DFT results

Task: estimate the r2SCAN+rVV10 with HSE06 band edges result for BiAlO3(11-20) [R3c] on a Na3OCl(110) [Pm-3m] substrate, fit 2.
Answer: band offset VBM(BiAlO3) − VBM(Na3OCl) -0.694 eV and band offset CBM(BiAlO3) − CBM(Na3OCl) -0.675 eV

Q: What does r2SCAN+rVV10 with HSE06 band edges give for Ca2ZnN2(001) [I4/mmm] on a CdSe(10-10) [P63mc] substrate?
A: The band offset VBM(Ca2ZnN2) − VBM(CdSe) is 0.916 eV and the band offset CBM(Ca2ZnN2) − CBM(CdSe) is 1.06 eV.

Q: What does r2SCAN+rVV10 with HSE06 band edges give for SrGd2O4(001) [Pnma] on a P2O5(100) [Pnma] substrate (remark: 4f levels left out)?
A: The band offset VBM(SrGd2O4) − VBM(P2O5) is 5.07 eV and the band offset CBM(SrGd2O4) − CBM(P2O5) is 2.55 eV.

Q: What does r2SCAN+rVV10 with HSE06 band edges give for ScAlN2(110) [Pmc21] [wurtzite (10-10)] on an InGaP2(100) [P-4m2] [zincblende (110)] substrate?
A: The band offset VBM(ScAlN2) − VBM(InGaP2) is -1.40 eV and the band offset CBM(ScAlN2) − CBM(InGaP2) is 1.03 eV.